Simulation summary

(1 1 0)-oriented B2 DyAl surface, 10.1 Å slab by PBEsol+U => work function 3.18 eV
ordered MoSSe0.5Te0.5 (space group P-6m2, No. 187), neutral Te_S (site 1 of 2), 36-atom cell, μi = μi(pure element) by HSE06+D3(BJ) (remark: doubtful: it includes the strain energy of another functional's geometry) => defect formation energy 0.73 eV
CaP (space group P-62m, No. 189) by HSE06 hybrid DFT => calculated band gap 1.06 eV
Ta2Nb2As5P3 (space group Cm), neutral P vacancy (next to 3 As, 3 Nb and 2 Ta), 36-atom cell by r2SCAN meta-GGA => mean outward shift of the defect site's first shell of neighbours 0.015 Å, largest shift of a host atom 0.156 Å
CuAg3Cd2Ge2S2Te6 (space group P1) by r2SCAN meta-GGA (remark: doubtful: the gap is so narrow that the bands may be inverted) => hole mass (harmonic mean over directions) 0.252 m_e
Sr2H2BrI (space group P4mm, No. 99), Te_I, site fraction 1/8 by r2SCAN meta-GGA => lattice constant a 4.272 Å, lattice constant c 7.997 Å, mean distance from the doped site to its 18 nearest neighbours 3.810 Å, change in volume per atom -0.040 %
MgLaAgSi2 (space group I-4m2, No. 119), neutral Si_Mg, supercell size: 25 atoms by HSE06 hybrid DFT => density of states within about 0.4 eV of the Fermi level 0.344 states/eV per atom
PtAg, (10-11) thin film, t_film ≈ 9 Å, surface ∥ parent {20-21}_hex by r2SCAN meta-GGA => work function 4.62 eV